DFT results

Q: What does PBE give for a free-standing 2D crystal of Sn4SSe7?
A: The a is 3.852 Å, the lattice parameter b is 13.32 Å and the distance between the outermost atomic planes is 3.275 Å.

Q: What does r2SCAN+rVV10 give for a phosphorus-for-germanium substitution in cubic Si4GeC3 (No. 215) (1 in 4) (remark: doubtful: it includes the strain energy of another functional's geometry)?
A: The energy of substitution is -2.59 eV.